We ran LDA on tetragonal Cs2I6PbSn [P4/m] (under 6 GPa pressure) and found that its lattice parameter a is 7.826 Å, its unit-cell parameter c is 5.974 Å, its density ρ is 6.141 g cm⁻³, its mean nearest-neighbor separation is 3.035 Å, its shortest center-to-vertex distance in the I coordination polyhedron is 2.876 Å and its largest I–ligand distance in the first coordination shell is 2.987 Å. We ran GGA-PBE on Mg2HfTiO6 [Pmm2] (remark: doubtful) and found that its hole effective mass m_h* harmonically averaged over directions is 1.641 m0.